DFT results

O-doped Ge (Fd-3m, 3.12 at.% substitutional O, 1.4×10²¹ cm⁻³), periodic array of neutral dopants, at the undoped r2SCAN lattice, site symmetry mm2, no spin-orbit coupling, conduction band edge taken at L
functional: LAK on r2SCAN geometries
remark: not checked against measurements; the host is distorted throughout the cell; another form is close in energy, and other methods may prefer it; its carriers are neither clearly free nor bound
conduction band energy at the Γ point with respect to the CBM in the pristine host: 0.032 eV
position of the conduction band's Δ minimum (k = 0.81 ΓX) with respect to Ec before doping: 0.301 eV
Δ-valley shift with respect to the CB edge due to doping (valley at 0.81 of Γ→X): -0.233 eV